GGA-PBE predicts that zinc-blende CdTe (F-43m) (-2.4% biaxial strain in the (001) plane) has a computed VBM–CBM gap of 0.54 eV. In experiments on unstrained CdTe (cubic, F-43m), the band gap is 1.44 eV (direct).
GGA-PBEsol predicts that Na₄Br₃F (Pm3̄m) (remark: doubtful: the cell and its end members may not have kept one structure) has a ΔE_mix vs. Fm3̄m NaF and Fm3̄m NaBr of 124.5 meV/atom.